Simulation summary

r²SCAN+rVV10 gives the reaction Hf-N-H* + SiH2Cl2 → Hf-N-SiH2Cl* + HCl (next cycle's ligand exchange; following N-H* + HfCl4 → N-HfCl3* + HCl and then N-HfCl3* + NH3 → N-HfCl2(NH2)* + HCl and then N-HfCl2(NH2)* + NH3 → N-HfCl(NH2)2* + HCl and then N-HfCl(NH2)2* + NH3 → N-Hf(NH2)3* + HCl; the grafted Hf is bonded to one N and two NH2 of the surface) on β-Si3N4(0001) with 6.0 NH2 and 6.0 NH per nm² (1.50 nm² cell) (remark: other bonds change too; the saddle covers only part of the step) a q_Bader of the reacting H atom at the TS of 0.49 e, a q_Bader of the reacting Si atom at the TS of 2.92 e and a q_Bader of the reacting Cl atom at the TS of -0.81 e. r²SCAN+rVV10 predicts that the reaction [C4H9O3P]H* + RuCp2 → [C4H9O3P]Ru(C5H5)* + CpH (RuCp2 = bis(cyclopentadienyl)ruthenium) at a full inhibitor layer of butylphosphonic acid (bound by BuPO3H2 + OH* → PC4H10O3* + H2O; 0.7 per nm²) on methylated amorphous SiO2 with 2.8 Si-CH3/nm² and 1.4 OH/nm² (model of SiOCH) (surface cell area 1.45 nm²) (remark: one patch of a glass that a learned potential made; the slab may have a lower form) has a Bader partial charge on the reacting H atom in the transition-state structure of 0.47 e, a Bader partial charge on the reacting Ru atom in the transition-state structure of 0.82 e and a Bader partial charge on the reacting C atom in the transition-state structure of -0.18 e.